Computed values

Formula & Space group & Method & Plasma energy [eV] & rms band velocity at the Fermi level [×10⁵ m/s] & Electrical resistivity times electron MFP [×10⁻¹⁶ Ω m²] & Lowest Drude plasma frequency [eV] & Plasma frequency along the direction where it is highest [eV] & Product of bulk resistivity and mean free path (ρ0λ) along the optimal axis [×10⁻¹⁶ Ω m²] \\
\hline
SrAgSi (strontium silver silicide) & P-6m2, no. 187 & r²SCAN & 4.68 & 6.05 & 15.2 & 3.27 & 5.24 & 13.7 \\
SrNi4As3 (strontium nickel arsenide) & P4/mmm, no. 123 & r²SCAN & 4.26 & 4.22 & 11.8 & 1.86 & 5.05 & 8.43 \\